Computed values

We ran r²SCAN on Y2NiCd intermetallic [P21/m, #11] and found that its ρ_calc is 6.213 g/cm³, its average nearest-neighbour interatomic distance is 2.850 Å, its unit-cell parameter a is 6.170 Å, its length of lattice vector b is 4.494 Å, its lattice parameter c is 7.207 Å and its lattice angle β of the conventional cell is 111.1 degrees.
When tin titanium selenide (SnTiSe4) [P-42c, #112] is calculated with r²SCAN, the ρ_calc is 4.433 g/cm³, the average nearest-neighbour interatomic distance is 2.428 Å, the unit-cell parameter a is 5.841 Å, the lattice parameter c is 10.59 Å and the mean distance between the titanium site and the 4 closest atoms is 2.403 Å.
When NbW5 intermetallic [C2/m, #12] is calculated with r²SCAN, the ρ_calc is 17.30 g/cm³, the average nearest-neighbour interatomic distance is 2.743 Å, the unit-cell parameter a is 10.09 Å, the length of lattice vector b is 3.185 Å, the lattice parameter c is 6.374 Å and the lattice angle β of the conventional cell is 108.4 degrees.
We ran GGA-PBEsol on magnesium chromium telluride (MgCr5Te8) [F-43m, #216] and found that its ρ_calc is 5.895 g/cm³, its average nearest-neighbour interatomic distance is 2.688 Å, its unit-cell parameter a is 11.37 Å and its mean distance between the tellurium site and the 4 closest atoms is 2.711 Å.